Formula  Space group  Theory  Electronic DOS in a window of about ±0.4 eV centered on the Fermi energy [states/eV per atom]
Sr2Mg2ZnAg3Si4  Cm  r2SCAN  0.360